Simulation summary

Task: estimate the r2SCAN result for an O atom (bonded to 3 Zn; 3.95 Å from the defect) at interstitial H (charge +1; as a hydroxyl; nearest metals Zn at 2.2 Å, Zn at 2.3 Å, Zn at 2.5 Å, Zn at 2.7 Å and Zn at 2.7 Å) in amorphous In-Zn oxide (In:Zn = 1:3) (remark: such values missed their lab check; a learned potential made the glass).
Answer: quadrupole coupling C_Q of ¹⁷O 3.44 MHz and field-gradient asymmetry η 0.82

Task: estimate the binary-encounter-Bethe (BEB) theory on G0W0 levels//ωB97X-D3(BJ) result for gaseous Ru(EtCp)Et(CO) (name: carbonyl(ethyl)(ethylcyclopentadienyl)ruthenium) (remark: not checked against measurements).
Answer: peak total electron-impact ionization cross section 34.4 Å² and electron energy at the peak of the ionization cross section 73 eV

Q: What does r2SCAN give for W on Si's site at the C core of the basal 90° Shockley partial in SiC (space group P63mc) (4H polytype, Burgers vector 1/3⟨1-100⟩, line along ⟨11-20⟩, glide plane (0001), core structure: glide set, with the single-period reconstruction, one defect per 12.3 Å of line)?
A: The distance from W to its nearest atom (in the bulk, charge +1) is 1.98 Å, the Löwdin charge of W (in the bulk, charge +1) is 1.18 e and the Hirshfeld moment of W (in the bulk, charge +1) is 0.67 μB.

Q: What does rev-vdW-DF2 give for the band of the rock of CH3 bonded to Ga (mixed with the motion of the slab's own bonds; 4 modes per cell) at the reacting site after the step O-SiMe3* + GaMe3 → O-GaMe2* + SiMe4 (earlier: SiMe3(NMe2) binds at O-H and loses NMe2 as HNMe2) on α-cristobalite SiO2(101) with 4.9 single silanols per nm² (1.6 nm² cell) (remark: not checked against measurements; the product may have lower forms; less sure, as it couples to atoms that were held)?
A: The infrared intensity (per cell, field normal to the surface) is 53 km/mol.

Task: estimate the RPBE result for Ru at the Σ11 (332)[1-10] symmetric tilt grain boundary in bcc Mo (1.07 solute atoms per nm²) (remark: the same calculation in r2SCAN missed its lab check).
Answer: segregation energy from its most stable site in bulk Mo (negative if bound) (most stable site) -1.20 eV

Task: estimate the HSE06 result for the Ge(La)–Si(La) center in A-lanthanum oxide (charge -1, spin 1/2, about C1 symmetry, nucleus: La with 7 O at 2.32 to 2.75 Å, 3.86 Å from the atom with the most spin) (remark: this charge is never the stable one).
Answer: net spin on the atom (in its Voronoi cell) 0.004 electrons, net p spin on the atom (in its PAW sphere) 0.001 electrons, net d spin on the atom (in its PAW sphere) 0.003 electrons and net f spin on the atom (in its PAW sphere) 0.001 electrons

Task: estimate the optB88-vdW//rev-vdW-DF2 result for the reaction CH3CH(CH3)OH* → CH3CH(CH2)OH* + H* on Ir(111) precovered with 2.9 CH2CHCH2 per nm² (1.03 nm² cell) (remark: the same calculation in rev-vdW-DF2 missed its lab check on clean surfaces' barriers; the layer rearranges into a higher form than its reference, and a lower one may exist; any barrier to entering the layer is left out).
Answer: energy of the transition state relative to the gas-phase reactant 0.39 eV

Task: estimate the r2SCAN result for N on O's site with added H near the interface of amorphous HfO2 on amorphous In3GaZn2O8 (0.5 Å into the amorphous In3GaZn2O8 from interface 1) (remark: one site in one model; includes a wider rearrangement of the stack; not checked against measurements).
Answer: binding energy (positive if bound) relative to a free H atom (Fermi level at mid-gap of amorphous In3GaZn2O8) 4.31 eV and binding energy (positive if bound) relative to a free H atom (Fermi level at the CBM of amorphous In3GaZn2O8) 4.40 eV

Q: What does r²SCAN on HSE06 geometries give for the N(O)–v(In) center in bixbyite indium oxide (space group Ia-3) (charge 0, spin 1, on the In site with 6 O at a mean 2.19 Å, about C1 symmetry, nucleus: In with 5 O at 2.12 to 2.16 Å, 3.42 Å from the atom with the most spin) (remark: the isotropic part lacks core polarization)?
A: The isotropic ¹¹⁵In hyperfine coupling a is 34.4 MHz and the axial ¹¹⁵In hyperfine coupling b (A∥ = a + 2b) is 3.37 MHz.

Q: What does PBEsol on HSE06 geometries give for Pt on Si's site next to interstitial Li in diamond cubic Si (space group Fd-3m) (charge 0, spin 1/2, about C1 symmetry, nucleus: Si with 4 Si at 2.35 to 2.36 Å, 3.86 Å from the atom with the most spin, mean of 2 alike) (remark: the ground state is unsure; the isotropic part lacks core polarization)?
A: The isotropic ²⁹Si hyperfine coupling a is -19.4 MHz and the axial ²⁹Si hyperfine coupling b (A∥ = a + 2b) is -2.89 MHz.

Task: estimate the r2SCAN result for an O atom (bonded to 2 In and 1 Ga; 3.93 Å from the defect) at interstitial H (charge +1; as a hydroxyl; nearest metals In at 2.5 Å, In at 2.6 Å, In at 2.8 Å, Ga at 2.9 Å and In at 3.0 Å) in amorphous InGaO_x (In/Ga = 2/1) (remark: such values missed their lab check; a learned potential made the glass; includes a lasting rearrangement of the glass).
Answer: quadrupole coupling C_Q of ¹⁷O 4.46 MHz and field-gradient asymmetry η 0.60

Task: estimate the optB88-vdW//rev-vdW-DF2 result for the reaction Al(CH3CH(CH2)CH3)(Cp)* → Al(Cp)* + CH3CH(CH2)CH3* on Al-terminated NiAl(100) (remark: this method puts whole depositions too far uphill; an adsorbate's ring lies on the surface, and has nearly left its metal).
Answer: reaction energy (each species adsorbed separately) -0.33 eV

Q: What does r²SCAN+rVV10 give for the band of the rock of CH3 bonded to Si (mixed with the antisymmetric Si-C stretch of CH3 bonded to Si; the 2nd highest in wavenumber of 3 such; 2 modes per cell) at the reacting site after the step SiMe3(NMe2) → SiMe3* + NMe2* on bare (111)-oriented Al (1.1 nm² cell) (remark: such values missed their lab check in r2SCAN+rVV10; the product may have lower forms)?
A: The harmonic wavenumber (intensity-weighted mean) is 721 cm-1.

Q: What does r²SCAN-D4/SMD//B3LYP-D4 give for the aqueous cleavage of the Si-H bond of Si-H on the dimer of a nine-atom cage cut from Si(100) and capped with H (a cluster model of silicon) by HF2⁻ with NH4⁺ (3 further explicit waters, etchant at 1 mol/L, its parts already together, associative path) (remark: this method missed its lab check)?
A: The Gibbs energy of the reactant complex relative to the separated reactants (25 °C) is 27.8 kJ/mol, the Gibbs energy of the intermediate relative to the separated reactants (adduct, 25 °C) is 64.3 kJ/mol, the Gibbs energy of the second transition state relative to the separated reactants (Si-H breaks and H transfer, 25 °C) is 104.9 kJ/mol and the Gibbs energy of the product complex relative to the separated reactants (25 °C) is -4.7 kJ/mol.

Q: What does r2SCAN give for C on O's site with added H near the interface of amorphous HfO2 on amorphous InGaZnO4 (1.0 Å into the amorphous InGaZnO4 from interface 2) (remark: one site in one model; a metastable level in HSE06; the glass itself may hold the carrier; the same calculation in HSE06 missed its lab check)?
A: The transition level above valence band of amorphous InGaZnO4 (+2/+1) is 1.49 eV and the transition level above valence band of amorphous InGaZnO4 (0/-1) is 1.38 eV.

Task: estimate the ωB97M-V//ωB97X-D3(BJ) result for the gas-phase dissociation PdF(hfac)⁺ → Pd(hfac) + F⁺ (hfac: hexafluoroacetylacetonato) (remark: not checked against measurements).
Answer: dissociation energy at 0 K 10.65 eV

Q: What does LDA on r²SCAN+rVV10 geometries give for a free-standing (10-10) film of 6 cation layers cut from wurtzite (P63mc) AlN (3×2 cell, bare, doped with 1 Ga for Al per 92 Å² cell, dopants in the middle layers) (remark: not checked against measurements)?
A: The solution energy (taking up wurtzite GaN and giving off wurtzite AlN) is 0.025 eV per Ga and the magnitude of the change on doping in the vacuum-level step is 0.00 eV.

Q: What does rev-vdW-DF2 give for an ordered monolayer of the carboxylic acid C12H22O2 (R-COOH → RCOO* + ½ H2, R = undec-10-enyl) on Ag(111) (clean surface) (3.97 molecules per nm², 2 per cell) (remark: this kind of calculation missed its lab check; such changes were mostly too negative)?
A: The change in work function on coating is 0.15 eV.

Q: What does harmonic transition-state theory on r²SCAN+rVV10//rev-vdW-DF2 give for the dissociative step Si2H6* → 2 SiH3* on the Si-terminated TaSi2(10-12) slab precovered to 6.5 I nm⁻² (1.53 nm² cell) (remark: the same calculation in rev-vdW-DF2 missed its lab check on clean surfaces' barriers; the surface itself rearranges; an adsorbed state may be short-lived; the layer rearranges into a higher form than its reference, and a lower one may exist; the search may have missed a lower arrangement of the layer; no saddle, and the path may rise further)?
A: The log10 of the forward rate constant in s⁻¹ (200 °C) is -8.1, the log10 of the forward rate constant in s⁻¹ (300 °C) is -5.1 and the log10 of the forward rate constant in s⁻¹ (400 °C) is -3.0.

Task: estimate the r²SCAN+rVV10//rev-vdW-DF2 result for TiCl4(a) → TiCl3(a) + Cl(a) on Al-terminated Al3Ti(110) predosed to a coverage of 17.9 Ti atoms/nm² (1.4 nm² cell) (remark: the same calculation in rev-vdW-DF2 missed its lab check on clean surfaces' barriers; the surface itself rearranges; the program warned about an electronic state; it may split as it lands).
Answer: activation barrier from the adsorbed reactant 0.05 eV

Q: What does DD-r²SCAN give for Hg on Ti's site in rutile TiO2 (space group P42/mnm) (net spin 1 μB at charge -1 and 0 μB at charge -2) (remark: one charge is never the lowest (negative U); depends on the cell's size; such values missed their lab check)?
A: The emission width at 0 K (electron capture at charge -1) is 0.50 eV.

Q: What does r2SCAN give for diffusion of interstitial Co in rhombohedral perovskite lanthanum aluminate (path: the lowest for long-range travel, charge 0) (remark: rough, as the host's stress is far from linear; a rival form or path lies close; the supercell may bias an open shell's anisotropy; depends on the cell's size; not checked against measurements)?
A: The lowest principal value of the saddle's elastic dipole less the ground state's orientation average (positive if it expands the crystal) is 0.9 eV, the middle principal value of the saddle's elastic dipole less the ground state's orientation average (positive if it expands the crystal) is 7.0 eV and the highest principal value of the saddle's elastic dipole less the ground state's orientation average (positive if it expands the crystal) is 12.7 eV.

Q: What does TASK on r²SCAN geometries give for hafnium-doped Ga2O3 in the α (R-3c) phase (Hf on 3.12% of Ga sites, 1.3×10²¹ Hf atoms per cm³) (periodic array of neutral dopants, at the undoped r2SCAN lattice, no spin-orbit coupling) (remark: not checked against measurements)?
A: The shift of the valence band edge on doping (aligned at the host's cores) is -0.065 eV, the spectral weight kept by the valence band edge is 96 %, the share of the valence band edge on Hf is 0.1 %, the shift of the conduction band edge on doping (aligned at the host's cores) is 0.027 eV, the spectral weight kept by the conduction band edge is 98 % and the share of the conduction band edge on Hf is 0.6 %.

Q: What does HSE06 give for Ru(Ga) in alpha-gallium nitride (charge -1, spin 2, about Cs symmetry, nucleus: Ga with 4 N at 1.90 to 1.96 Å, 3.24 Å from the atom with the most spin, mean of 2 alike) (remark: the ground state is unsure; the isotropic part lacks core polarization)?
A: The principal ⁶⁹Ga hyperfine value (smallest in size) is 2.37 MHz, the principal ⁶⁹Ga hyperfine value (middle in size) is 3.61 MHz and the principal ⁶⁹Ga hyperfine value (largest in size) is 4.43 MHz.

Task: estimate the result of a mean-field microkinetic model on r²SCAN+rVV10//rev-vdW-DF2 (worse than guessing on published processes) for thermal ALD of MoSi2 on Mo/Si-terminated tetragonal MoSi2(110) from Mo(N(CH3)2)4, then SiH3N(CH3)2 (doses: 10 Pa for 2 s then 100 Pa for 10 s, with 5 s purges) (remark: this model missed its lab check; growth from the precursor alone may be false; the model has no sink for the precursor's carbon, so any that stays limits growth; saturation is unsure, as dense layers rebuild the surface; no growth of MoSi2, with solid C favoured; that may be false, as this functional puts deposition too far uphill).
Answer: net Mo growth per cycle (200 °C) 0.012 atoms/nm² and net Si growth per cycle (200 °C) 0.024 atoms/nm²

Q: What does r²SCAN+rVV10 give for the reaction Si-O + H2 → Si-H + H-O of one molecule with one Si-O bond in amorphous-phase Al2SiO5 (at one 1.61 Å bond picked for a low product, with the attacked Si bonded to 4 O, and the leaving O to 1 Si and 1 Al at an angle of 113° to the bond) (remark: this method missed its lab check on reaction energies; a learned potential made the glass; other bonds change too; the search is unsure in glasses with a metal)?
A: The free energy of reaction (each gas at 1 bar, 25 °C) is 1.00 eV, the free energy of reaction (each gas at 1 bar, 400 °C) is 1.44 eV and the free energy of reaction (each gas at 1 bar, 900 °C) is 2.03 eV.

Q: What does r²SCAN+rVV10 give for ferroelectric orthorhombic (Pca2_1) Hf0.5Zr0.5O2(001) sandwiched between RuAl(110) electrodes under short-circuit conditions (8 cation planes thick, ordered alloy, CsCl-type RuAl strained to fit the film, abrupt single-domain model, polarization counted from cubic fluorite, with 1 O added for each outermost cation at its top interface, polarized away from the top interface, at the interface that the polarization points away from) (remark: not checked against measurements; an electrode reconstructed)?
A: The areal density of contacts from the film's Hf to the electrode's Ru is 2.5 per nm², the shortest length of contacts from the film's Hf to the electrode's Ru is 3.02 Å, the mean length of contacts from the film's Hf to the electrode's Ru is 3.15 Å, the areal density of contacts from the film's Zr to the electrode's Ru is 5.0 per nm², the shortest length of contacts from the film's Zr to the electrode's Ru is 3.32 Å and the mean length of contacts from the film's Zr to the electrode's Ru is 3.47 Å.

Task: estimate the ωB97X-D3(BJ) result for the exit-channel complex of the gas-phase In(CH3)3 + TiCl4 → In(CH3)2Cl + Ti(CH3)Cl3 ligand exchange (singlet).
Answer: In-C distance (bond that the reaction breaks) 5.04 Å, In-C Mayer bond order (bond that the reaction breaks) 0.00, Ti-Cl distance (bond that the reaction breaks) 2.46 Å, Ti-Cl Mayer bond order (bond that the reaction breaks) 0.63, In-Cl distance (bond that the reaction forms) 2.54 Å and In-Cl Mayer bond order (bond that the reaction forms) 0.43

Q: What does PW6B95-D3(BJ)//ωB97X-D3(BJ) give for the gas-phase ligand exchange Ni(Me-amd)2 + SiH2Cl2 → Ni(Me-amd)Cl + SiH2ClN(C(CH3)(NCH3))(CH3) (Me-amd: N,N'-dimethylacetamidinate) (remark: not checked against measurements; the saddle lies below the separated products; spin-contaminated; part of the path wasn't followed, so the barrier may be higher)?
A: The transition-state enthalpy at 298 K (relative to the separated reactants, singlet path) is -27.3 kJ/mol.

Q: What does PBE0-D3(BJ)//ωB97X-D3(BJ) give for the vapor-phase ligand metathesis of RuO(CH3)2F2 with Al(CH3)3 giving RuO(CH3)3F and Al(CH3)2F (remark: not checked against measurements)?
A: The reaction enthalpy at 298 K is -161.4 kJ/mol.

Q: What does r²SCAN+rVV10 give for a C atom (bonded to 3 H and C; one of 4 alike) of intact adsorbed SiH3(NiPr2) on TaN(100) (cubic, clean, distorted) (coverage 0.65 per nm²) (remark: the thin slab distorts; the surface is metastable, as it has a lower form; at best metastable, as a reacted form is lower)?
A: The bond length C-H is 1.09 Å, the bond length C-C is 1.53 Å and the height above the adsorbate-free surface's top heavy atom is 3.2 Å.

Task: estimate the RPBE on r²SCAN geometries result for an Pd atom inserted into amorphous Ti47N33O20 (relaxed from the largest voids, mean over sites) (remark: the same calculation in r2SCAN missed its lab check; a learned potential made the glass; other atoms move most in some hops; single hops understate the barrier to diffusion).
Answer: barrier of the easiest single hop 1.12 eV and solution energy at the easiest hop's saddle (against bulk Pd) 2.57 eV